free-standing (100) slab of monoclinic (P21/c) Hf0.5Zr0.5O2 with 6 cation layers, Hf and Zr planes interleaved one by one, top and bottom faces each gaining 1 O as peroxide per 27 Å² cell / PBEsol on r2SCAN+rVV10 geometries (remark: not checked against measurements) / surface energy (mean of both faces, relative to the crystal and free O2 at 0 K): 1.9 J/m2 / energy relative to the bulk monoclinic (P21/c) phase and free O2 at 0 K: 534.9 meV per cation / energy change from the bare film (per O added as a peroxide, taking up O2, negative if favorable): 0.303 eV / magnitude of the difference between its faces' vacuum levels: 0.87 eV
unsupported (101) nanosheet comprising 8 cationic layers of orthorhombic Pca21-HfO2, polar c axis, NH2⁻ groups added to the positive face and H⁺ ions to the negative face, 1 of each per 36 Å² surface cell / one-shot HSE06 on r2SCAN+rVV10 orbitals and geometries (remark: not checked against measurements) / surface energy (mean of both faces, relative to the crystal and free NH3 at 0 K): 1.4 J/m2 / energy relative to the bulk monoclinic (P21/c) phase and free NH3 at 0 K: 468.2 meV per cation / energy of the crystal that it was cut from relative to the bulk monoclinic (P21/c) phase: 71.9 meV per cation / energy change from the bare film (per pair of charges put on the faces, taking up NH3, negative if favorable): -2.432 eV
unsupported (111) nanosheet comprising 6 cationic layers of orthorhombic Pca21-ZrO2, polar direction [001], 1×2 periodicity, OH⁻/H⁺ adsorbed on the positive/negative surface, 2 of each ion per 92 Å² cell / PBEsol on r2SCAN+rVV10 geometries (remark: not checked against measurements) / surface energy (mean of both faces, relative to the crystal and free H2O at 0 K): 0.9 J/m2 / energy relative to the bulk monoclinic (P21/c) phase and free H2O at 0 K: 273.5 meV per cation / energy of the crystal that it was cut from relative to the bulk monoclinic (P21/c) phase: 52.3 meV per cation / energy change from the bare film (per pair of charges put on the faces, taking up H2O, negative if favorable): -2.226 eV
TaSi2 [P6422], (11-21) surface, outer planes as cut: Si/TaSi/Si/TaSi at depths of 0.0/0.1/1.5/1.6 Å / RPBE//rev-vdW-DF2 (remark: not checked against measurements) / surface energy: 2.3 J/m2